First-principles data

Within DD-RSH-CAM, Ru on Si's site in Si2ON2 in Cmc21 (remark: less sure for a partly filled d or f shell; the host's gap may be too wide) is found to have an ε(+/0) − Ev of 2.09 eV, an Ec − ε(+/0) of 6.01 eV, an ε(0/-) − Ev of 4.30 eV, an Ec − ε(0/-) of 3.81 eV, an ε(-/2-) − Ev of 5.98 eV and an Ec − ε(-/2-) of 2.13 eV.